Calculated properties

[DFT-PBEsol] NH2/NH-terminated amorphous Si3N4 (4.3 NH2/nm², 4.3 NH/nm²), band of the symmetric N-H stretch of weakly hydrogen-bonded NH2 bonded to Si (one mode per cell) at the reacting site after the step N-H* + Hf(NMe2)4 → N-Hf(NMe2)3* + HNMe2, in-plane cell area of 1.2 nm² (remark: not checked against measurements; one small patch, and a learned potential made the glass; the product may have lower forms; rough, from few k-points): infrared intensity (per cell, summed over both in-plane directions) = 87 km/mol
[r2SCAN+rVV10] CdTe, F(i) defect: distance from the F atom to its nearest neighbour, Te (charge +1) = 2.10 Å
[DFT-HSE06] sinoite (Si2N2O), Al(Si)–B(Si) pair, charge +1, spin 3/2, about C1 symmetry, nucleus: O with 2 Si at 1.60 to 1.64 Å, 4.62 Å from the atom with the most spin: net p spin on the atom (in its PAW sphere) = 0.025 electrons
[harmonic transition-state theory on r2SCAN+rVV10//rev-vdW-DF2] reaction Al(N(CH3)2)2(acac)* → Al(N(CH3)2)2* + acac* on Al-terminated NiAl(100), acac: acetylacetonate (remark: the same calculation in rev-vdW-DF2 missed its lab check on barriers; DFT didn't follow the whole path): log10 of the forward rate constant in s⁻¹ (200 °C) = -0.5, log10 of the forward rate constant in s⁻¹ (300 °C) = 1.9, log10 of the forward rate constant in s⁻¹ (400 °C) = 3.7, log10 of the backward rate constant in s⁻¹ (300 °C, per site at unit coverages) = 2.5, log10 of the reaction probability per collision from the gas (300 °C) = 0.0
[r2SCAN+rVV10] polar Pca2₁ ZrO2 with cation-site fractions of 6.25% La and 6.25% Nb, (001) film, 0% biaxial strain, Zr28La2Nb2O64 SQS cell, homogeneous polarization switching with polar and spacer layers interchanged (remark: not checked against measurements): switching barrier = 23.4 meV per formula unit, energy of the reversed state relative to the start, with the dopants left in place = -3.3 meV per formula unit, spontaneous polarization (half the charge switched along c) = 51.2 μC/cm²
[HSE06 ΔSCF on r2SCAN+rVV10 geometries] H-terminated Ge(100)-(2×1) (one H per dimer atom), Si atom (in Cl5Si2; bonded to 2 Cl and Si, and to Ge of the surface) of the adsorbed product of the step Ge-H* + Si2Cl6 → Ge-Si(SiCl3)Cl2* + HCl (SiCl3 = trichlorosilyl), 0.78 nm⁻² coverage (remark: not checked against measurements; the product may have lower forms): core-level Si 2p3/2 binding-energy shift (relative to Si bonded to 3 Cl and Si in gaseous Si2Cl6) = -2.96 eV
[PBEsol on r2SCAN geometries] interstitial Ir in PSG, P/Si = 0.125, charge state +2, EF at midgap, averaged over the lowest-energy site of each cell (remark: not checked against measurements; the glass is a bond-switching model): solution energy (against bulk Ir) = 7.15 eV, solution energy (against a free Ir atom) = -1.23 eV
[DD-r2SCAN] monoclinic Ga2O3, S(O)–V(O) pair, 3-fold Ga-coordinated O site (mean distance 1.91 Å) and 3-fold Ga-coordinated O site (mean distance 1.87 Å), total magnetic moment 1 μB for q = +1 and 0 μB for q = 0, metastable configuration for q = +1 (remark: one charge is never the lowest (negative U); the host also self-traps holes; such barriers missed their lab check, and real ones can be far lower): Marcus capture barrier (hole capture at charge 0) = 0.42 eV
[RPBE on r2SCAN geometries] Ta4N5 (I4/m), Ge on Ta's site (remark: not checked against measurements): solution energy (against bulk Ge and bulk Ta) = 4.44 eV
[DFT-r2SCAN] interstitial Nb in amorphous Ti47N33O20, atom relaxed after insertion at the largest voids, unweighted mean over sites (remark: this method missed its lab check; a learned potential made the glass; other atoms move most in some hops; the glass settled further at some sites; single hops understate the barrier to diffusion): barrier of the easiest single hop = 1.39 eV, solution energy at the easiest hop's saddle (against bulk Nb) = 1.93 eV
[r2SCAN on HSE06 geometries] MgO (Fm-3m), N on O's site next to Ti on Mg's site, charge +2, spin 1/2, about C2v symmetry, nucleus: O with 1 Ti at 2.01 Å and 5 Mg at 2.14 to 2.23 Å, 4.01 Å from the atom with the most spin: quadrupole coupling eQVzz/h of ¹⁷O = -0.40 MHz, net spin on the atom (in its Voronoi cell) = -0.002 electrons
[r2SCAN on PBEsol geometries] Mo (Im-3m), randomly placed Ge atoms on Mo sites, 6.0 per 100 lattice sites: rough share of the projected density of states at the Fermi level (on Mo) = 99 %, rough share of the projected density of states at the Fermi level (on Ge) = 1 %
[DFT-r2SCAN] non-crystalline Ga-Zn oxide of metal composition Ga:Zn = 5:1, O atom (bonded to 3 Ga; 3.56 Å from the defect) at interstitial H (charge +1; as a hydroxyl; nearest metals Ga at 2.4 Å, Ga at 2.5 Å, Ga at 2.9 Å, Ga at 3.1 Å and Zn at 3.3 Å) (remark: such values missed their lab check; a learned potential made the glass): quadrupole coupling C_Q of ¹⁷O = 5.26 MHz, field-gradient asymmetry η = 0.82
[RPBE at r2SCAN's lattice] HfZrO4 (Pc), N(O)–Y(Hf) pair, polar o-phase, alternating Hf/Zr (001) layers, q = +2, 3-coordinate O site, defect point group C1: mean distance from N to 2 O neighbours (for the defect's N) = 1.475 Å
[HSE06 ΔSCF] amorphous Al2O3/amorphous InGaZnO4 heterostructure, Zn atom (bonded to 3 O at 1.92 to 2.22 Å and 1 Ga at 2.45 Å; 1.6 Å from the defect's centre; 0.7 Å into the amorphous InGaZnO4 from the interface) at an O vacancy (charge 0; 0.2 Å into the amorphous InGaZnO4 from the interface) in a stack (remark: atoms' shifts narrowly missed their lab check; one small model of the interface): core-level Zn 2p binding-energy shift (relative to the mean line inside the amorphous InGaZnO4 without the defect) = -0.44 eV
[binary-encounter-Bethe (BEB) theory on G0W0 levels//ωB97X-D3(BJ)] gaseous CH2=C=CH2, name: allene (remark: not checked against measurements): electron energy at the peak of the ionization cross section = 72 eV
[transition-state theory with Eckart tunneling on ωB97M-V//ωB97X-D3(BJ)] vapor-phase ligand metathesis of Ti(CH3)Cl3 with SiCl4 giving TiCl4 and SiCl3CH3 (remark: not checked against measurements): log10 of the reaction probability per collision (100 °C, high-pressure limit) = -28.1, log10 of the reaction probability per collision (200 °C, high-pressure limit) = -23.6, log10 of the reaction probability per collision (300 °C, high-pressure limit) = -20.6, log10 of the reaction probability per collision (400 °C, high-pressure limit) = -18.5
[r2SCAN with semicore states] amorphous In-Ga-Zn-O (In:Ga:Zn = 1:1:2), Ga atom (bonded to 4 O at 1.82 to 1.87 Å), pristine, quenched model 8 (remark: such values missed their lab check; a learned potential made the glass): quadrupole coupling C_Q of ⁷¹Ga = -14.9 MHz
[PBEsol on rescaled r2SCAN geometries] Al3Hf (I4/mmm), unsupported nanowire of diameter 0.47 nm with its axis along [100], made, D022, Al3Hf per repeat unit, i.e. 4 atoms (remark: functionals differ widely on its moments): density of states at the Fermi level = 1.18 states/(eV atom)
[r2SCAN on HSE06 geometries] 4H-SiC (P63mc), Ga on Si's site next to S on C's site, 4H polytype, charge 0, spin 1/2, on the hexagonal site of C and the hexagonal site of Si, about C1 symmetry, nucleus: Si with 3 C at 1.84 Å and 1 S at 2.17 Å, 3.62 Å from the atom with the most spin (remark: may not be the lowest state of this charge; the cell is far too small for this state; sensitive to the k-mesh; the isotropic part lacks core polarization): isotropic ²⁹Si hyperfine coupling a = -17.2 MHz, axial ²⁹Si hyperfine coupling b (A∥ = a + 2b) = -8.12 MHz
[RPBE//rev-vdW-DF2] CH3 adsorbed on Al/Rh-terminated RhAl(110) precovered with 15.8 Al per nm², 1.01 nm² cell (remark: the same calculation in rev-vdW-DF2 missed its lab check on clean surfaces; the surface itself rearranges): adsorption energy (negative if bound) = -2.09 eV, change in adsorption energy from the clean surface (positive if weaker) = -0.73 eV
[DFT-r2SCAN] rearranged form of amorphous InGaZnO4 with OH, then modified (added HCl: 0.9 per nm²), recoil ejection of Cl from the surface, kick along the outward normal to the Cl atom, which has 1 Cl-In bond to the surface and is outermost, 1.16 nm² cell at 0 K (remark: not checked against measurements; a learned potential made the glass): frozen-atom removal energy (to take neutral Cl far away with every atom frozen) = 4.24 eV
[ωB97M-V//ωB97X-D3(BJ)] gas-phase conversion of SiF4 to SiF3SCH3 via protonolysis by CH3SH with release of HF: Eckart tunneling factor at the highest transition state (100 °C) = 1.8, Eckart tunneling factor at the highest transition state (200 °C) = 1.4, Eckart tunneling factor at the highest transition state (300 °C) = 1.3, Eckart tunneling factor at the highest transition state (400 °C) = 1.2
[harmonic transition-state theory on rev-vdW-DF2] reaction Ir(CH2CHCHCH2)(Cp)* → Ir(CH2CHCCH2)(Cp)* + H* on Ir(111) precovered with 1.9 (Cp) per nm², in-plane cell area 1.61 nm² (remark: this method missed its lab check on clean surfaces' barriers; the layer has a lower arrangement that the search missed; any barrier to entering the layer is left out; may be too fast, as any rise to the separated fragments isn't counted): log10 of the reaction probability per collision from the gas (300 °C, if the layer doesn't block it) = 0.0